Simulation summary

Task: estimate the ωB97M-V//r2SCAN+rVV10 result for the ligand transfer F* + Si(CH3)3(NMe2) → NMe2* + SiF(CH3)3, which hands NMe2 to a top Zr atom (originally bonded to 6 F) on ZrF4 (β polymorph), (100) surface (surface unit cell of 1.54 nm²) (remark: not checked against measurements).
Answer: adsorption energy of the reactant in the initial state, negative when bound -1.76 eV, reaction energy from the separated reactants to the separated products -0.31 eV, ΔE from separated reactants to adsorbed products, prior to desorption -1.15 eV and product desorption energy 0.84 eV